Calculated properties

1. V3PN in Cmcm, r2SCAN structure, axes a < c < b: HSE06 + Boltzmann transport with a constant relaxation time (remark: the same calculation in r2SCAN missed its lab check on Hall coefficients for a constant mean free path) ordinary weak-field Hall coefficient at 295 K (negative if electron-like) (field along a) -2.50 ×10⁻¹⁰ m³/C, ordinary weak-field Hall coefficient at 295 K (negative if electron-like) (field along b) -4.45 ×10⁻¹⁰ m³/C, ordinary weak-field Hall coefficient at 295 K (negative if electron-like) (field along c) -5.47 ×10⁻¹⁰ m³/C, ordinary weak-field Hall coefficient at 295 K (negative if electron-like) (averaged over directions) -4.14 ×10⁻¹⁰ m³/C